{"formula": "underdense amorphous InGaZnO₄ of density 5.24 g/cm³", "case": "In atom (bonded to 5 O; 3.72 Å from the defect) at an O vacancy holding two H (charge 0; as two H on metals; the missing O was bonded to 2 Ga and 1 Zn; nearest metals Ga at 1.7 Å, Ga at 1.9 Å, Zn at 3.4 Å, In at 3.9 Å and Ga at 4.1 Å)", "xc": "DFT (r2SCAN)", "remark": "not checked against measurements; a learned potential made the glass; with the core hole its sign may differ", "initial-state In 1s core-level shift (CLS) from the mean In binding energy in the defect-free film [eV]": -0.25, "initial-state indium 1s core-electron binding energy minus that of the same atom without the defect [eV]": 0.10}